Simulation summary

crystal	symmetry	system	observed	theory	computed electronic band gap [eV]
rock-salt CaS	Fm-3m	at 2 GPa	CaS (Fm-3m) at ambient pressure: band gap = 4.4 eV	hybrid DFT (HSE06)	3.5
ScNi	Pm-3m	at 8 GPa	-	DFT (PBEsol)	0.0
CaC2	I4/mmm	+0.8% (100) biaxial strain	-	HSE06@PBE	2.4
2H-AgGaO2	P6_3/mmc	-	AgGaO2 (β, cristobalite type): band gap = 2.18 eV	HSE03	1.9
AlIn3N4	P-43m	-	-	GW (G0W0 from PBEsol)	1.1
B3N2As	I-4m2	-1.6% (001) biaxial strain	-	GLLB-SC	0.7
zinc-blende BeTe	-	+2% strain along the [111] axis, no transverse cell relaxation	unstrained BeTe (F-43m): band gap = 2.8 eV (indirect)	hybrid DFT (HSE06)	2.6
Na3OCl	Pm-3m	+1% (001) biaxial strain	-	HSE06@PBE	3.7
BAlP2	P-4m2	-	-	DFT-LDA	0.5
Na5Mg	P-62m	-	-	DFT (r2SCAN)	0.0
Na2HgO2	I4/mmm	at 5 gigapascals	-	HSE06@PBE	2.9
half-Heusler VFeSb	-	-	-	hybrid DFT (HSE06)	1.4